Computed values

formula, symmetry, functional, remark, energy of mixing from ZrTiS4 and ZrTiSe4 in the Cmmm structure [meV/atom]
ZrTiSe2S2, Cmmm, DFT (PBE), doubtful: it includes the strain energy of another functional's geometry, 8.866